formula  case  functional  remark  result
(3NH2 + NH3)/GaN(0001) with one adsorbate on each top-layer Ga  -  PBEsol ΔSCF on r2SCAN+rVV10 geometries  its lab check passed, but had no case like this; the slab has an unscreened polarization field  N 1s core ionization energy at an interior site around 6 Å deep (from the vacuum level, calibrated to one experimental peak) 401.15 eV
uncovered (0001) face of ruthenium  N atom (bonded to 3 Ru of the surface) of adsorbed atomic N, adsorbate coverage of 0.99 per nm²  RPBE ΔSCF on r2SCAN+rVV10 geometries  -  N 1s XPS peak position on a Fermi-referenced binding-energy scale calibrated with one measured line 397.09 eV
β-Si3N4(0001) surface with 6.0 NH2 and 6.0 NH groups per nm²  N atom (in Cl3H2NTa; bonded to 2 H and Ta) of the adsorbed product of the step N-TaCl4* + NH3 → N-TaCl3(NH2)* + HCl (earlier: TaCl5 binds at N-H and loses Cl as HCl), adsorbate coverage of 0.67 per nm²  HSE06 ΔSCF on r2SCAN+rVV10 geometries  its lab check passed, but had no case like this; the product may have lower forms  N 1s core ionization energy (relative to the vacuum level of the surface with no adsorbate, calibrated using one experimental peak) 401.51 eV; N 1s relative binding energy (substrate line set to zero) 1.07 eV
TaN(100) (cubic, clean, distorted)  surface N atom (bonded to H and 4 Ta; 0.3 Å above the adsorbate-free surface's top heavy atom) beside reacted HCOOH (split into CHO2 (on Ta) and H (on N)), adsorbate coverage of 0.65 per nm²  RPBE ΔSCF on r2SCAN+rVV10 geometries  its lab check passed, but had no case like this; the thin slab distorts; the surface is metastable, as it has a lower form; the slab is probably too thin, so it may be 0.4 eV off; other products may be lower  N 1s XPS peak position on a Fermi-referenced binding-energy scale calibrated with one measured line 398.57 eV; N 1s relative binding energy (substrate line set to zero) 0.12 eV
uncovered (111) face of rhodium  N atom (bonded to 2 C and Si) of intact adsorbed SiH(NMe2)3, adsorbate coverage of 1.01 per nm²  RPBE ΔSCF on r2SCAN+rVV10 geometries  its lab check passed, but had no case like this; partly dissociated, with a bond stretched by over 18%; at best metastable, as a reacted form is lower  N 1s XPS peak position on a Fermi-referenced binding-energy scale calibrated with one measured line 397.90 eV
amorphous SiO2 with 4.1 OH per nm²  N atom (in C4H13N2Si; bonded to 2 C and Si; accepting an H bond from O) of the adsorbed product of the step O-H* + SiH(NMe2)3 → O-SiH(NMe2)2* + HNMe2, coverage 0.69 per nm²  r2SCAN ΔSCF on r2SCAN+rVV10 geometries  its lab check passed, but had no case like this; one small patch, and a learned potential made the glass; the surface is metastable, as it has a lower form; the product may have lower forms  N 1s core ionization energy (relative to the vacuum level of the surface with no adsorbate, calibrated using one experimental peak) 404.62 eV
TiN(111) with a mixed O/OH termination (O:OH = 2:1) filling all sites of the next N layer  N atom (in C8H27MoN4; bonded to H, 2 C and Mo; donating 2 H bonds to O; one of 3 alike) of reacted Mo(NMe2)4 (turned into C8H27MoN4 (with H3 from the slab, on O)), adsorbate coverage of 1.08 per nm²  RPBE ΔSCF on r2SCAN+rVV10 geometries  its lab check passed, but had no case like this; an idealized termination; other products may be lower; the hole is probably overscreened in this small cell  N 1s XPS peak position on a Fermi-referenced binding-energy scale calibrated with one measured line 400.39 eV; N 1s relative binding energy (substrate line set to zero) 3.17 eV
AlN(10-10) with 1 ML of NH2 on Al and 1 ML of H on N (1 ML = one per top-layer atom of that element)  surface N atom (bonded to 2 H and Al, and to Si of the adsorbate; 0.1 Å above the adsorbate-free surface's top heavy atom) beside the adsorbed product of the step N-H* + SiH2Cl2 → N-SiH2Cl* + HCl, adsorbate coverage of 1.08 per nm²  r2SCAN ΔSCF on r2SCAN+rVV10 geometries  its lab check passed, but had no case like this; the product may have lower forms  N 1s core ionization energy (relative to the vacuum level of the surface with no adsorbate, calibrated using one experimental peak) 403.32 eV; N 1s relative binding energy (substrate line set to zero) 2.46 eV; initial-state component of the N 1s binding energy shift with respect to the substrate line 1.39 eV; core-hole screening contribution to the N 1s BE shift relative to the substrate signal 1.07 eV
uncovered (111) face of copper  N atom (bonded to H and 2 C) of intact adsorbed imidazole, adsorbate coverage of 1.14 per nm²  PBEsol ΔSCF on r2SCAN+rVV10 geometries  its lab check passed, but had no case like this; the hole is probably overscreened in this small cell; a charge-transfer final state, so the main line may lie higher  N 1s XPS peak position on a Fermi-referenced binding-energy scale calibrated with one measured line 401.69 eV
hydroxylated monoclinic HfO2(-111), with 2.3 terminal OH and 2.3 bridging OH per nm²  N atom (in C8H20HfN2; bonded to 2 C and Hf) of the adsorbed product of the step O-H* + O-Hf(NEt2)3* → (O)2Hf(NEt2)2* + HNEt2 (earlier: Hf(NEt2)4 binds at O-H and loses NEt2 as HNEt2), coverage 0.76 per nm²  HSE06 ΔSCF on r2SCAN+rVV10 geometries  its lab check passed, but had no case like this; the product may have lower forms  N 1s core ionization energy (relative to the vacuum level of the surface with no adsorbate, calibrated using one experimental peak) 402.41 eV
uncovered (110) face of molybdenum  N atom (in C6H16NSi; bonded to 2 C and Si) of reacted SiH3(NiPr2) (split into C6H16NSi (on Mo) and H (on Mo)), adsorbate coverage of 0.89 per nm²  r2SCAN ΔSCF on r2SCAN+rVV10 geometries  its lab check passed, but had no case like this; other products may be lower  N 1s XPS peak position on a Fermi-referenced binding-energy scale calibrated with one measured line 397.94 eV
clean Si-Co-Si trilayer-terminated CoSi2(111)  N atom (bonded to N, and to Si and Co of the surface) of intact adsorbed N2O, adsorbate coverage of 0.91 per nm²  r2SCAN ΔSCF on r2SCAN+rVV10 geometries  its lab check passed, but had no case like this; at best metastable, as a reacted form is lower  N 1s XPS peak position on a Fermi-referenced binding-energy scale calibrated with one measured line 398.54 eV
monoclinic ZrO2(010) sandwiched between TiN(001) electrodes with an excess of 5.5 O atoms/nm²  N atom (bonded to 4 Ti at 1.98 to 2.18 Å; 2.2 Å from the defect's centre; in the electrode's outer plane) at a Ti vacancy (in the electrode's outer plane) in a stack  PBEsol ΔSCF on r2SCAN geometries  atoms' shifts narrowly missed their lab check; one small model of the interface; includes a wider rearrangement of the stack; atoms move off their sites  Fermi-level-referenced N 1s binding energy (calibrated with one measured line) 396.22 eV; N 1s core-electron binding energy (CEBE) minus its mean inside the electrode without the defect -1.17 eV; initial-state N 1s CLS vs. the mean electrode-interior line without the defect -1.16 eV; ΔEB(N 1s), final-state component, with zero at the mean line inside the electrode of the defect-free stack -0.01 eV
clean C54-TiSi2(001)  N atom (bonded to C and N, and to Ti of the surface) of intact adsorbed benzotriazole, adsorbate coverage of 0.64 per nm²  r2SCAN ΔSCF on r2SCAN+rVV10 geometries  its lab check passed, but had no case like this; the thin slab distorts; the surface is metastable, as it has a lower form  N 1s XPS peak position on a Fermi-referenced binding-energy scale calibrated with one measured line 399.03 eV
clean α-Al2O3(0001)  N atom (in C9H24HfN3; bonded to 2 C and Hf) of the adsorbed product of the step Hf(NEtMe)4 → Hf(NEtMe)3* + NEtMe*, adsorbate coverage of 0.73 per nm²  PBEsol ΔSCF on r2SCAN+rVV10 geometries  its lab check passed, but had no case like this; the product may have lower forms  N 1s core ionization energy (relative to the vacuum level of the surface with no adsorbate, calibrated using one experimental peak) 402.81 eV
clean surface of InGaZnO4 in the amorphous phase  N atom (in H8NSi3; bonded to 3 Si, and to Zn of the surface) of reacted trisilylamine (split into H8NSi3 (on O and Zn) and H (on Ga)), adsorbate coverage of 0.86 per nm²  r2SCAN ΔSCF on r2SCAN+rVV10 geometries  its lab check passed, but had no case like this; one small patch, and a learned potential made the glass; other products may be lower  N 1s core ionization energy (relative to the vacuum level of the surface with no adsorbate, calibrated using one experimental peak) 404.62 eV
monoclinic HfO2(010) sandwiched between TiN(001) electrodes with an excess of 7.5 O atoms/nm²  N atom (bonded to 5 Ti at 2.08 to 2.13 Å; 2.4 Å into the electrode from the electrode's outer plane) in a stack  PBEsol ΔSCF on r2SCAN geometries  atoms' shifts narrowly missed their lab check; one small model of the interface  Fermi-level-referenced N 1s binding energy (calibrated with one measured line) 396.84 eV; N 1s CLS vs. mean BE inside the electrode -0.45 eV; initial-state N 1s binding-energy shift with respect to the average line position in the electrode interior -0.40 eV; final-state relaxation contribution to the N 1s binding-energy shift with respect to the average line inside the electrode -0.05 eV
clean (100) surface of silicon with p(2×2) ordering of buckled dimers  N atom (in C4H10N; bonded to 2 C, and to Si of the surface) of reacted SiH3(NEt2) (split into SiH3 (on Si) and C4H10N (on Si)), adsorbate coverage of 0.85 per nm²  HSE06 ΔSCF on r2SCAN+rVV10 geometries  its lab check passed, but had no case like this; other products may be lower  N 1s core ionization energy (relative to the vacuum level of the surface with no adsorbate, calibrated using one experimental peak) 402.94 eV